First-principles data

Si(100)(2×1)-H, one H atop each dimer atom, etch step Cl2(g) → Cl (on a further Si) + Cl (on the site's own Si and its neighbour Si), with the surface's Si-Si (the named bond) parted (the first reaction of Cl2 near the Si-Si dimer bond of (*Si)2(*SiH)SiCl), 1.18 nm² cell by rev-vdW-DF2//r²SCAN+rVV10 (remark: not checked against measurements) -> adsorption energy before reaction (negative if bound) -0.29 eV, reaction energy (from the separated reactants to the product) -1.55 eV
bare GaAs(110), reaction SiMe3(NMe2) → SiMe3* + NMe2* (dissociative adsorption), 1.35 nm² cell by ωB97M-V//r²SCAN+rVV10 (remark: not checked against measurements) -> adsorption energy before reaction (negative if bound) -1.19 eV, reaction energy (from the separated reactants to the product) -0.64 eV
silanol-terminated SiO2(101) in the α-cristobalite structure, α_OH = 4.9 OH/nm² (single silanols only), reaction O-SiMe3* + H → O-SiMe2* + CH4 (ligand's removal by a hydrogen atom; following O-H* + SiMe3(NMe2) → O-SiMe3* + HNMe2; the grafted Si is bonded to one O of the surface), 1.63 nm² cell by rev-vdW-DF2//r²SCAN+rVV10 (remark: not checked against measurements) -> adsorption energy before reaction (negative if bound) -0.02 eV, reaction energy (from the separated reactants to the separated products) -0.75 eV, reaction energy (from the separated reactants to the adsorbed products, before desorption) -0.90 eV, desorption energy of the gaseous product 0.15 eV
Si(001)-(2×1)-H surface, reaction GeH2(g) + H* → GeH3* (insertion in a surface bond) at a surface Ge atom next to Ge, 2.36 nm² cell by HSE06-D3(BJ)//r²SCAN+rVV10 (remark: not checked against measurements) -> adsorption energy before reaction (negative if bound) -1.14 eV, reaction energy (from the separated reactants to the product) -2.43 eV
β-Si3N4(0001) surface with 6.0 OH groups and 6.0 NH groups per nm², etch step (*N)2SiF2 + H2O(g) → (*N)SiF2(OH) + *NH (H2O breaking the Si-N back bond; once the site has reacted with 1 HF; the site also has a dative bond to *NH2), 1.50 nm² cell by HSE06-D3(BJ)//r²SCAN+rVV10 (remark: not checked against measurements; the surface is metastable, as it has a lower form) -> adsorption energy before reaction (negative if bound) -0.78 eV, reaction energy (from the separated reactants to the product) 0.05 eV
otherwise H-covered Si(001)-2×1, with one C atom in the nearest like top site that isn't bonded to the site, reaction SiH2Cl2(g) → SiH2Cl* + Cl* (dissociative adsorption) at the two atoms of one dimer (bare Si and bare Si), 2.36 nm² cell by HSE06-D3(BJ)//r²SCAN+rVV10 with a ωB97M-V cluster correction (remark: not checked against measurements) -> adsorption energy before reaction (negative if bound) -0.58 eV, reaction energy (from the separated reactants to the product) -2.48 eV
Ge(001)-(2×1):H surface, apart from the reacting sites, reaction Si2H6(g) → Si2H5* + H* (dissociative adsorption; Si2H5 goes to the Ge atom and H to the Sn atom) at the two atoms of one dimer (bare Ge and bare Sn), 2.56 nm² cell by HSE06-D3(BJ)//r²SCAN+rVV10 with a ωB97M-V cluster correction (remark: not checked against measurements) -> adsorption energy before reaction (negative if bound) -0.56 eV, reaction energy (from the separated reactants to the product) -1.52 eV
bare a-InGaZnO4, reaction MoO2Cl2 → MoO2Cl* + Cl* (dissociative adsorption), 1.16 nm² cell by rev-vdW-DF2//r²SCAN+rVV10 (remark: not checked against measurements; one patch of a glass that a learned potential made) -> adsorption energy before reaction (negative if bound) -2.52 eV, reaction energy (from the separated reactants to the product) -2.00 eV, reaction energy (from the separated reactants to the product, at the best site found) -2.82 eV
amorphous AlOF, ligand transfer F* + AlCl(CH3)2 → CH3* + AlFCl(CH3), which hands CH3 to a top Al atom (originally bonded to 4 F and 2 O), 1.39 nm² cell by ωB97M-V//r²SCAN+rVV10 (remark: not checked against measurements; one site of one small amorphous model; other bonds change too; the starting site has a lower form) -> adsorption energy before reaction (negative if bound) -1.76 eV
(2×2) oxygen-covered Ru(0001) surface at 1/4 monolayer coverage in hcp sites, reaction HfCl4 → HfCl3* + Cl* (dissociative adsorption), 1.01 nm² cell by RPBE//r²SCAN+rVV10 (remark: not checked against measurements) -> adsorption energy before reaction (negative if bound) -0.32 eV, reaction energy (from the separated reactants to the product) -0.31 eV
Ge(111), with one F on each top Ge atom, etch step (*Ge)2GeF2 + HF(g) → (*Ge)GeF3 + *GeH (HF breaking the Ge-Ge back bond; once the site has reacted with 1 F2), 1.25 nm² cell by RPBE//r²SCAN+rVV10 (remark: not checked against measurements; an adsorbed atom starts beneath the surface) -> adsorption energy before reaction (negative if bound) 0.04 eV
bare monoclinic HfO2(-111), reaction MoO2Cl2 → MoO2Cl* + Cl* (dissociative adsorption), 1.31 nm² cell by rev-vdW-DF2//r²SCAN+rVV10 (remark: not checked against measurements) -> adsorption energy before reaction (negative if bound) -2.51 eV, reaction energy (from the separated reactants to the product) -2.51 eV, reaction energy (from the separated reactants to the product, at the best site found) -2.63 eV